- BiRuO3 (P4mm): rev-vdW-DF2 DOS within ~0.2 eV of E$_F$ 0.509 states/eV per atom
- Cd1 Cu2 Ge1 O4 (P-3m1): DFT (PBE) DOS within ~0.2 eV of E$_F$ 0.505 states/eV per atom, spin polarization near E$_F$ -35.20 %, maximum local spin moment 0.196 Bohr magnetons